4H-SiC, substitutional Al impurity at the Si site adjacent to a substitutional Cl impurity at the C site, 4H polytype, charge +2, on the Si site with 4 C at 1.88 to 1.89 Å and the C site with 4 Si at 1.89 Å, atom: Cl with 3 Si at 2.27 Å and 1 Al at 2.38 Å, part of the defect by r2SCAN ΔSCF (remark: such values missed their lab check, which had only other elements) -> Cl 2p BE shift referenced to the chlorine-on-carbon defect with charge +3 -0.39 eV, initial-state component of the Cl 2p XPS chemical shift, referenced to chlorine substituting for carbon in the +3 charge state -0.46 eV, final-state relaxation contribution to the Cl 2p BE shift (reference: Cl on the C sublattice at charge +3) 0.07 eV